Simulation summary

SnFe3Ge(0001) (R-3m) (top layer 2 Sn, then Fe3Ge) was studied in r2SCAN, where its work function equals 4.45 eV.
Within r2SCAN, the (001) surface of La15GdO24 (C2) (ending in La4O6 over LaO3, from the bulk band edges) is found to have an electron affinity of 0.50 eV.